Computed values

PBEsol on r2SCAN+rVV10 geometries gives a free-standing (112) film of 8 cation layers cut from tetragonal (P42/nmc) ZrO2 (indexed on a 3.6 × 3.6 × 5.2 Å cell, with 2 × (O replaced by 2 F) on each face per 37 Å² cell) (remark: not checked against measurements; the bare film is only metastable; it may have no barrier to the lower form; only metastable) a surface reaction energy for HF on the bare film, per O swapped for 2 F with H2O eliminated (negative if downhill) of -2.426 eV.
LAK on r2SCAN geometries predicts that a Ga atom (bonded to 5 O; 3.76 Å from the defect) at an O vacancy holding one H (charge -1; as H on metal; the missing O was bonded to 3 In and 1 Ga; nearest metals Ga at 1.5 Å, In at 2.4 Å, In at 2.4 Å, In at 2.5 Å and Ga at 3.6 Å) in amorphous indium gallium oxide with an atomic In:Ga ratio of 1:1 (remark: such values missed their lab check; a learned potential made the glass; it may ionize in a larger cell; metals trap two of the electrons, and in HSE06 such forms are almost never as stable as charge +1) has a ⁷¹Ga quadrupole coupling C_Q (eQV_zz/h) of -20.8 MHz.